{"formula": "F_i in a-InGaZnO4 (quench rate 3 K/ps)", "case": "site of a threefold-coordinated fluoride anion at charge -1, F bound to In at 2.17 and 2.23 Å and Zn at 2.47 Å, EF at the bottom of the conduction band, ½F2 reference", "xc": "HISS", "remark": "a learned potential made the glass; not checked against measurements; one site in one model", "defect formation energy, q = -1 [eV]": -3.54}